| Compound | Space group | Case | Functional | Remark | Result |
|---|---|---|---|---|---|
| CH₃CH(CH₃)NCCH(ads) → CH₃C(CH₃)NCCH(ads) + H(ads) on CoSi(100) with mixed Co/Si termination | - | - | r2SCAN+rVV10//rev-vdW-DF2 | not checked against measurements; the slab's lower magnetic state isn't used | reaction energy relative to isolated adsorbed species, without coadsorbate interactions 0.75 eV |
| InGaZnO₄ (IGZO) | No. 10 | N substitutional on O (N_{O}), with its cations ordered, on the O site with 3 In + 1 Zn neighbours at a mean 2.12 Å, net spin 1 μB at charge +4 and 2 μB at charge +3, in a metastable form at charge +3 | HSE | it has rearranged away from the named sites; one charge is never the lowest (negative U); an unsure charge correction; such energies were too low in their lab check | vertical optical ionization energy, electron to the conduction band, initial charge state +3 1.63 eV; vertical PL energy, valence band hole captured by the defect at q = +3 1.39 eV |
| Si (silicon) | - | Pt-As pair (Pt_{Si}–As_{Si}), charge 0, spin 1/2, about Cs symmetry, nucleus: Si with 4 Si at 2.35 to 2.36 Å, 5.95 Å from the atom with the most spin, mean of 2 alike | HSE | - | Voronoi spin population of the atom 0.034 electrons; s-projected spin magnetization within the atom's PAW sphere 0.004 electrons; p-projected spin magnetization within the atom's PAW sphere 0.013 electrons; N_d↑ − N_d↓ in the atom's PAW sphere 0.001 electrons |
| clean (001) surface of silicon with 2×1 periodicity | - | reaction SiH2Cl2(g) → SiHCl2* + H* (dissociative adsorption; SiHCl2 goes to the Ge atom and H to the Si atom) at the two atoms of one dimer (bare Si and bare Ge), 2.36 nm² cell | HSE06-D3(BJ)//r2SCAN+rVV10 | r2SCAN+rVV10 missed its lab check on barriers | activation barrier relative to the adsorbed state 0.42 eV; apparent barrier referenced to separated reactants -0.23 eV; reverse barrier 1.94 eV; E_a,overall (largest energy increase from any state to a later one) 0.42 eV |
| reaction Ir(hfac)(CO)2* + H* → Ir(CO)2* + Hhfac* on Ir(111) | - | Hhfac: hexafluoroacetylacetone (enol), hfac: hexafluoroacetylacetonate | RPBE//rev-vdW-DF2 | this method puts whole depositions too far uphill | reaction energy relative to isolated adsorbed species, without coadsorbate interactions -0.17 eV |
| gaseous W(CO)5(NCMe) | - | name: (acetonitrile)pentacarbonyltungsten | ωB97M-V//ωB97X-D3(BJ) | - | W 5d character of the orbital vacated on vertical ionization 62 %; O 2p character of the orbital vacated on vertical ionization 19 %; C 2p character of the orbital vacated on vertical ionization 17 %; r_rms (ionized orbital, vertical ionization) 2.0 Å |
| the aqueous equilibrium [Ru(NH2OH)(H2O)5]³⁺ ⇌ [Ru(NH2OH)(OH)(H2O)4]²⁺ + H⁺ | - | ligand, in any protonation state: hydroxylamine | ωB97M-V/C-PCM//B3LYP-D4 with no outer waters and a literature proton hydration energy | the same calculation in ωB97M-V/SMD missed its lab check | negative base-10 logarithm of the acid dissociation constant at 25 °C -13.0 |
| gas-phase reaction HfCl3(NEtMe) → HfCl2(NEtMe) + Cl | - | - | CCSD(T)//PBE0-D3(BJ) | not checked against measurements | bond-breaking enthalpy at 298 K 511.8 kJ mol⁻¹ |
| gas-phase reaction SiCl3(NMe2) → SiCl3 + NMe2 | - | - | a collision-limit estimate on CCSD(T)//PBE0-D3(BJ) | not checked against measurements | common logarithm of an upper bound on the high-pressure-limit rate constant in s⁻¹ at 200 °C -25.9; common logarithm of an upper bound on the high-pressure-limit rate constant in s⁻¹ at 300 °C -18.0; common logarithm of an upper bound on the high-pressure-limit rate constant in s⁻¹ at 400 °C -12.4 |
| am-SiO₂ with a surface OH concentration of 4.1 per nm² | - | Cl atom (in C2H6ClSi; bonded to Si; accepting an H bond from O) of the adsorbed product of the step O-H* + SiMe3Cl → O-SiMe2Cl* + CH4, coverage 0.69 per nm² | r2SCAN+rVV10 | one small patch, and a learned potential made the glass; the surface is metastable, as it has a lower form; the product may have lower forms | r(Cl-Si) 2.10 Å; H-to-acceptor distance in the hydrogen bond received from oxygen 2.23 Å; z coordinate relative to the highest non-hydrogen atom of the slab without adsorbate -0.6 Å |
| lanthanum- and fluorine-doped tetragonal ZrO₂ (space group P42/nmc) with La on 12.5% of the cation sites and F on 6.25% of the anion sites | - | stress-free, one quasi-random Zr28La4O60F4 cell | HSE | not checked against measurements; the tetragonal cell is distorted, and is tetragonal only on average | calculated energy band gap (counting any defect levels) 5.62 eV |
| antiparallel bilayer HfS₂ sliding from AbC AcB to AbC BaC stacking | - | at +4% biaxial strain, sites lettered from the bottom, anions in capitals | r2SCAN+rVV10 | not checked against measurements | lattice constant (fixed at the monolayer value under this strain) 3.772 Å; change in the electrostatic potential discontinuity, top-side minus bottom-side vacuum 9.2 mV; switchable 2D polarization (half the absolute change in out-of-plane dipole moment per unit area) 0.041 pC/m; interlayer E_bind 14.99 meV/Å^2; E_barrier for interlayer sliding 13.17 meV per unit cell; interlayer sliding barrier per unit area 1.069 meV/Å^2 |
| SiH3CH3 adsorbed on Si-terminated Mo3Si(110) | - | - | optB88-vdW//rev-vdW-DF2 | the same calculation in rev-vdW-DF2 missed its lab check | adsorption energy ΔE_ads (exothermic negative) -1.30 eV; formation energy (gas-phase references: CH₄, SiH₄, H₂) -1.06 eV |
| an adlayer of NO on Si-terminated tetragonal MoSi2(112) | - | 1.24 nm² cell | r2SCAN+rVV10//rev-vdW-DF2 | not checked against measurements; the surface itself rearranges; at best metastable in rev-vdW-DF2 | adsorption energy per adsorbate averaged over the adlayer, 6.5 per square nanometre, negative if bound -2.67 eV |
| H-covered Ge(001)-2×1 | - | neutral B atom on Ge's site, 1.28 nm² cell | HSE06-D3(BJ)//r2SCAN+rVV10 | r2SCAN+rVV10 missed its lab check | ΔE(9→top), negative when favorable -0.16 eV; segregation energy from layer 9 to layer 2, negative if favorable 0.12 eV; ΔE_seg (L9 → L3, trough site between dimer rows), <0 favourable 0.36 eV; E_seg(9→3), site below a dimer row, negative = favourable -0.04 eV; energy of the atom in the fourth layer between the dimer rows relative to the ninth layer 0.24 eV; E_seg, 9th → 4th layer, under a dimer row (negative if favorable) -0.12 eV |
| TaN/W(110) interface with a thin melt-quenched TaN layer on bcc W | - | layer of 44 atoms per nm², mean of 2 samples, 114 Å² surface cell | PBEsol with spin–orbit coupling + Boltzmann transport | the same calculation in r2SCAN missed its lab check; a learned potential made the layer | fraction of drift momentum lost in surface scattering, 1 - p (0 if specular) 0.700; one surface's contribution to (ρ − ρ_0)d in a thick film, averaged over all current directions 11.04 μΩ cm nm; excess resistivity × film thickness per surface, thick-film limit, for current flow along [001] 12.86 μΩ cm nm; excess resistivity × film thickness per surface, thick-film limit, for current flow along [11̄0] 9.21 μΩ cm nm |
| clean monoclinic ZrO₂(1̄11) surface | - | recoil ejection of O from the surface, kick along the outward normal to the O atom, which has 2 O-Zr bonds to the surface and is outermost, 1.33 nm² cell at 0 K, one trajectory after a recoil of 10.6 eV | r2SCAN molecular dynamics | - | normal component of the O kinetic energy after 4.9 fs 8.85 eV; normal component of the O kinetic energy after 10.56 fs 5.87 eV; normal component of the O kinetic energy after 16.35 fs 3.91 eV; normal component of the O kinetic energy after 24.68 fs 2.82 eV; normal component of the O kinetic energy after 34.19 fs 2.11 eV; normal component of the O kinetic energy after 44.9 fs 1.62 eV |
| the reaction C6H6* → CHCHCHCHCHCH* on Rh(111) | - | - | RPBE//rev-vdW-DF2 | not checked against measurements | reaction energy relative to isolated adsorbed species, without coadsorbate interactions 0.85 eV |
| amorphous In-Ga-Zn-O (In:Ga:Zn = 3:1:1) | - | Zn atom (bonded to 4 O at 1.91 to 2.03 Å) (the lower in coupling of 2 such), defect-free, quenched sample 1 | r2SCAN with semicore states | such values missed their lab check; a learned potential made the glass | C_Q(⁶⁷Zn) -22.4 MHz |
| monoclinic (P21/c) HfO2 with Gd on 6.25% of the cation sites and compensating vacancies on 1.56% of the O sites | - | clamped to the polar phase's (111) plane at +3% biaxial strain, in its own lowest orientation, one quasi-random Hf30Gd2O63 cell | GGA-PBEsol | not checked against measurements | smallest pseudocubic lattice constant 4.990 Å; intermediate pseudocubic lattice parameter 5.153 Å; long-axis lattice parameter of the pseudocubic cell 5.330 Å |
| gas-phase reaction In(NEtMe)3 → InH(NEtMe)2 + MeN=CHMe | - | - | r2SCAN-D4//PBE0-D3(BJ) | not checked against measurements | reaction enthalpy ΔH_r at T = 298 K 67.3 kJ mol⁻¹ |
| bare Ru(0001) | - | reaction Mo(cht)(CO)3 → Mo(cht)(CO)2* + CO* (Mo(cht)(CO)3 = tricarbonyl(cycloheptatriene)molybdenum), 1.01 nm² cell, gas at 10 Pa | transition-state theory on rev-vdW-DF2//r2SCAN+rVV10 | this method missed its lab check on sticking probabilities; a higher saddle may lie on the way; a lower path may exist; the adsorbed molecule has a nearly broken bond | log10 of the surface reaction rate constant relative to the adsorbed state, k in s⁻¹, T = 250 °C 6.6 |
| wurtzite AlN with Er on 50% of the cation sites | - | stress-free, one quasi-random Al24Er24N48 cell, uniform polarization reversal through the layered hexagonal structure | GGA-PBEsol | the same calculation in r2SCAN+rVV10 missed its lab check; real films switch at far lower fields | E_c,int from the path's maximum slope, forward direction 11.3 MV/cm; ideal coercive field from the steepest point of the switching energy profile, backward 11.6 MV/cm |
| Co⁻ + SiH₃ channel in DEA to Co(SiH₃) in the gas phase | - | - | PBE0-D3(BJ)//ωB97X-D3(BJ) | not checked against measurements | thermodynamic threshold (T = 0 K) 1.52 eV |
| bimolecular oxidative-addition reaction between RhCl(CO)₂(g) and SiH₂Cl₂(g) producing RhH(SiHCl₂)Cl(CO)₂(g) | - | - | collision-limit rate theory on PBE0-D3(BJ)//ωB97X-D3(BJ) | the same calculation in ωB97M-V missed its lab check on rates; no saddle was found, and the real rate may be far lower; may be far slower at low pressure | log10 of an upper bound on the high-pressure-limit rate coefficient in cm³ molecule⁻¹ s⁻¹ at 100 °C -9.6; log10 of an upper bound on the high-pressure-limit rate coefficient in cm³ molecule⁻¹ s⁻¹ at 200 °C -9.5; log10 of an upper bound on the high-pressure-limit rate coefficient in cm³ molecule⁻¹ s⁻¹ at 300 °C -9.5; log10 of an upper bound on the high-pressure-limit rate coefficient in cm³ molecule⁻¹ s⁻¹ at 400 °C -9.5 |
| HfO2 | Pca21 | Na on Hf's site, with the pure elements as reservoirs | rev-vdW-DF2 with HSE06 band edges | not checked against measurements | ΔH_f (E_F = E_VBM + E_g/2) 6.28 eV; most stable charge state with the Fermi level at midgap -3 e |
| gaseous RuI2(CO) | - | name: carbonyldiiodoruthenium | ωB97M-V//ωB97X-D3(BJ) | - | energy of the optimised anion relative to the vertically formed anion -0.11 eV |
| gas-phase dissociation InMe(OSiMe3)⁻ → In(OSiMe3)⁻ + CH3 | - | - | ωB97M-V//ωB97X-D3(BJ) | not checked against measurements | ΔE of dissociation at 0 K 2.29 eV |
| GaN (gallium nitride) | - | H-O pair (Hᵢ–O_{N}), charge 0, Cs symmetry | r²SCAN | - | average H–Ga bond length over 2 bonds to the defect H 1.703 Å; average O–Ga bond length over 2 bonds to the defect O 1.928 Å; net integrated spin magnetization 0 μB |
| hydroxylated α-Al2O3(0001), with 15.3 bridging OH per nm² | - | gain peak (mostly the antisymmetric deformation of CH3 bonded to Si) in the infrared difference spectrum (after less before, reacting groups only, field normal to the surface, 20 cm-1 line width) of the step O-H* + SiMe3(NMe2) → O-SiMe3* + HNMe2, 1.4 nm² cell | r2SCAN+rVV10 | not checked against measurements; the product may have lower forms | IR band strength gained per cell, quoted for a single line with the same peak height 5.6 km/mol |
| TaN (tantalum nitride) | No. 187 | WC-type structure, in tension along [10-11], other stresses relaxed | r²SCAN | - | effective elastic modulus of the slowest sound wave at tensile strain ε = 10% 57.7 GPa |
| HfSi (hafnium monosilicide) | No. 62 | 0.2 at.% excess Si | PBEsol + transition-state theory with r2SCAN vibrations | the same calculation in r2SCAN missed its lab check on diffusion in compounds; a lower path may exist | diffusion activation energy Q of Hf along [100] for net transport, not tracer diffusion, at 300 °C 4.59 eV; log10 D_Hf (cm²/s) at 100 °C, ∥ a, net transport, not tracer -65.6; log10 D_Hf (cm²/s) at 300 °C, ∥ a, net transport, not tracer -44.2; log10 D_Hf (cm²/s) at 400 °C, ∥ a, net transport, not tracer -38.1 |